crystal; symmetry; case; theory; result
TiPt5; Cmmm; -; r2SCAN; "density ρ 18.70 g/cm^3; ⟨dNN⟩ 2.718 Å; lattice parameter along the a axis 3.879 Å; unit-cell parameter b 11.81 Å; c lattice constant 3.967 Å; mean distance d_avg of the 12 nearest atoms from the Pt site 2.784 Å"
monoclinic In₂CdGeSb₃As; Cm, No. 8; -; PBEsol; "density ρ 5.697 g/cm^3; ⟨dNN⟩ 2.608 Å; lattice parameter along the a axis 8.960 Å; unit-cell parameter b 8.962 Å; c lattice constant 7.624 Å; β (conventional cell) 125.5 deg"
tetragonal GaCoMg; I4mm, No. 107; -; PBEsol; "density ρ 5.982 g/cm^3; ⟨dNN⟩ 2.499 Å; lattice parameter along the a axis 3.018 Å; c lattice constant 9.325 Å; mean distance d_avg of the 4 nearest atoms from the Co site 2.406 Å"
Co2ZnSn; Fm-3m; +1.6% biaxial strain in the (110) plane; r2SCAN; "density ρ 9.307 g/cm^3; ⟨dNN⟩ 2.569 Å; d_min(Co–first shell) 2.566 Å; first-shell Co bond distance (max.) 2.627 Å; strain component in the direction normal to (110) -1.142 %"